Simulation summary

Mo$_4$SeS$_3$Te$_4$, sheet / Stillinger-Weber (force field) / mean in-plane Young's modulus of the sheet: 78.35 N/m